Computed values

Cu1 Ni1, (001)-oriented film, film thickness ca. 8 Å, Miller–Bravais indices {10-11} in the hexagonal parent, Co substitution at the outermost Cu positions
functional: PBEsol
density of states within about 0.2 eV of the Fermi energy: 1.462 states/eV per atom
degree of spin polarisation around E_F: -76.90 %
largest on-site spin moment: 1.834 μB

S1 Sr2 Te1 in P4/mmm, #123
functional: PBEsol+D3(BJ)
mean atomic volume: 30.4 A^3/atom